Within r2SCAN, HfO2 (polar orthorhombic Pca2₁) doped with Sc on 6.25% of the cation sublattice and charge-balanced by vacancies on 1.56% of O sites ((111) thin film, in-plane biaxial strain -2%, one Hf30Sc2O63 quasirandom supercell, homogeneous ferroelectric switching along the polar/spacer layer-exchange path) (remark: not checked against measurements) is found to have an energy barrier to polarisation reversal, ΔEb of 63.9 meV per formula unit, an E_reversed − E_initial (dopants fixed in place) of 16.0 meV per formula unit and a ½ΔP on switching, c-axis component of 53.2 μC/cm2.
WOCl4 adsorbed on Si-terminated tetragonal WSi2(112) precovered with 7.2 H per nm² (1.24 nm² cell) was studied in optB88-vdW//rev-vdW-DF2 (remark: the same calculation in rev-vdW-DF2 missed its lab check on clean surfaces; the layer rearranges into a higher form than its reference, and a lower one may exist; an adsorbed state may be short-lived), where its weakening of adsorption relative to the clean surface (positive if weaker) equals 0.78 eV.
MoOCl4* → MoCl4* + O* on Mo(321) precovered with 5.4 Si/nm² (slab cell with a surface area of 1.11 nm²) was studied in harmonic transition-state theory on r2SCAN+rVV10//rev-vdW-DF2 (remark: the same calculation in rev-vdW-DF2 missed its lab check on clean surfaces' barriers; the barrier may be too high, as the path starts above the reactants' lowest state; may be too fast, as any rise to the separated fragments isn't counted; further bonds break past the saddle), where its log10 of the reactive uptake coefficient per gas-surface collision at T = 300 °C equals 0.0.
Within HSE06 on r2SCAN geometries, an O atom (bonded to 1 In and 3 Zn; 3.35 Å from the defect) at an O vacancy (charge 0; the missing O was bonded to 1 In and 2 Zn; nearest metals Zn at 1.7 Å, In at 1.8 Å, Zn at 2.3 Å, Zn at 3.4 Å and Zn at 3.5 Å) in amorphous indium-zinc oxide (1:1 In:Zn) (remark: such values missed their lab check; a learned potential made the glass; the structure isn't a minimum in HSE06) is found to have an electric quadrupole coupling constant C_Q of the O-17 nucleus of -1.73 MHz.
Within transition-state theory with Eckart tunneling on ωB97M-V//ωB97X-D3(BJ), the gas-phase abstraction Rh(MeCp)(chd) + F → Rh(cyclo[C(CH2)CHCHCHCH])(chd) + HF (chd: 1,3-cyclohexadiene) (remark: not checked against measurements; in ωB97M-V at 300 °C it's limited by collisions, so only an upper bound; overstated, as the saddle lies below the reactants) is found to have a log₁₀ reaction probability per collision (100 °C, high-pressure limit) of 0.0, a log₁₀ reaction probability per collision (200 °C, high-pressure limit) of 0.0, a log₁₀ reaction probability per collision (300 °C, high-pressure limit) of 0.0 and a log₁₀ reaction probability per collision (400 °C, high-pressure limit) of 0.0.
Within HSE06 on r2SCAN geometries, a Ga atom (bonded to 4 O; 3.98 Å from the defect) at interstitial H (charge -1; as a hydroxyl; nearest metals Ga at 2.4 Å, Zn at 2.5 Å, Zn at 2.7 Å, Ga at 3.2 Å and Ga at 3.2 Å) in amorphous gallium-zinc oxide (2:1 Ga:Zn) (remark: such values missed their lab check; a learned potential made the glass; metals trap two of the electrons) is found to have a quadrupole interaction constant C_Q of the ⁷¹Ga nucleus of -8.4 MHz.
Within rev-vdW-DF2, a bilayer of H-MoSTe (Te-Mo-S from the bottom) on MoSe2 in AbA BcB stacking (sites lettered from the bottom, anions in capitals, strained to a common lattice) (remark: not checked against measurements) is found to have a VB edge position relative to E_vac on the upper side of -6.170 eV and a CBM vs. vacuum (top surface) of -5.456 eV.
Si3Ge in the P-4m2 structure with 2.08% substitution of Si by Zn (7.5×10²⁰ cm⁻³) (ordered alloy, neutral dopants (periodic supercell), site neighbored by 2 Si and 2 Ge, pristine r2SCAN lattice, site symmetry mm2, spin-orbit coupling excluded) was studied in r2SCAN (remark: not checked against measurements; another form is close in energy, and other methods may prefer it), where its Fermi level position below the valence band maximum of the undoped host at the same hole concentration with a jellium background equals 0.427 eV.
The point defect Os_Ti in titanium(III) nitride (space group Fm-3m) was studied in PBEsol on r2SCAN geometries (remark: not checked against measurements), where its heat of solution of osmium (references: bulk Os and bulk Ti) equals 5.87 eV.
N on Se's site in Ge4SeS3 (space group P-1) (an ordered alloy, in the growth that favours it most, with chemical potentials relative to the elements of -1.03 eV for N and -0.48 eV for Se) was studied in r2SCAN+rVV10 with HSE06 band edges (remark: the defect may not keep this charge in a larger cell; not checked against measurements), where its E_form at the VBM (q = +1) equals 2.52 eV.
Cu(acac)2 adsorbed on Al-terminated θ-CuAl2(001) precovered with 16.4 H per nm² (1.83 nm² cell, acac: acetylacetonate) was studied in RPBE//rev-vdW-DF2 (remark: the same calculation in rev-vdW-DF2 missed its lab check on clean surfaces; the surface itself rearranges; the layer rearranges into a higher form than its reference, and a lower one may exist; may include a further rebuilding of the surface), where its energy of adsorption (negative = exothermic) equals -1.09 eV.
Within rev-vdW-DF2//r2SCAN+rVV10, the reaction Hf* + 4 Cl* + 3 Htfac(g) → Hf vacancy + HfCl(tfac)3(g) + 3 HCl(g) (tfac = trifluoroacetylacetonate) at a top Hf atom (originally bonded to 4 O and 3 Cl) on chlorinated m-HfO2(-111), Cl areal density 9.2 × 10¹⁴ cm⁻² (1.31 nm² slab cell) (remark: r2SCAN+rVV10 missed its lab check on which materials etch; includes the strain of a crowded layer; may include a rearrangement of the surface) is found to have a net reaction energy per atom removed of 0.08 eV.
A Zn atom (neighbours O at 1.99, 2.06 and 2.07 Å; H at 1.64 Å; nearest metal In at 2.90 Å; 1.64 Å from the defect) at an O vacancy with one H 2.7 Å away (charge -1; as H on metal; the missing O was bonded to 1 In, 1 Ga and 1 Zn; the metals nearest to the vacant site are Ga at 1.6 Å, Zn at 1.7 Å, In at 2.3 Å, Zn at 3.2 Å and Zn at 3.7 Å) in amorphous phase of In-Ga-Zn-O with 5:1:6 cation stoichiometry was studied in r2SCAN (remark: not checked against measurements; a learned potential made the glass; it may ionize in a larger cell; metals trap two of the electrons, and in HSE06 such forms are almost never as stable as charge +1; without the cell's charged background, about 0.2 eV higher per unit of positive charge; with the core hole its sign may differ), where its initial-state Zn 1s core-level binding energy shift relative to the Zn average in the defect-free film equals 0.11 eV and its initial-state contribution to the Zn 1s binding energy shift, referenced to the same atom with no defect present equals -0.11 eV.
Within PBE0-D3(BJ)/SMD//B3LYP-D4, the aqueous reaction H3PO4 + Al(OH)2(OAlCl2(H2O))(H2O) → P(O)(OH)2(OAlCl2(H2O)) + Al(OH)3(H2O) (undissociated molecules at 1 mol/L in pure water, no explicit solvent) (remark: checked against only a few measurements) is found to have a ΔG_rxn at 25 °C of 10.6 kJ/mol.
Within HSE06-D3(BJ)//r2SCAN+rVV10, the reaction AlCl3(g) → AlCl2* + Cl* (dissociative adsorption; the two halves go to the two atoms of one dimer) at whichever two nearby dimer atoms give the lowest path (bare Si and bare Si) on clean Si(001)-2×1 (2.36 nm² cell) (remark: not checked against measurements) is found to have an E_ads before reaction (negative = bound) of -2.34 eV, an E(product) − E(separated reactants) of -2.16 eV and a ΔE_rxn relative to the separated reactants, best site found of -2.45 eV.
Within PBEsol on HSE06 geometries, the Zr_Al–H_i complex in 2H-aluminium nitride (charge +1, spin 1/2, about Cs symmetry, nucleus: Zr with 5 N at 2.04 to 2.90 Å and 1 H at 2.09 Å, part of the defect, 2.09 Å from the atom with the most spin) (remark: this charge is never the stable one) is found to have an atomic spin population (Voronoi partitioning) of 0.025 electrons.